Computed values

With ωB97M-V/SMD//B3LYP-D4 with no outer waters, we obtain for aqueous [Fe(NH3)3(H2O)3]²⁺ (octahedral, quintet) a lowest Wiberg bond order from Fe to ammonia of 0.20, a highest Wiberg bond order from Fe to ammonia of 0.21 and a Wiberg bond order from Fe to water of 0.13.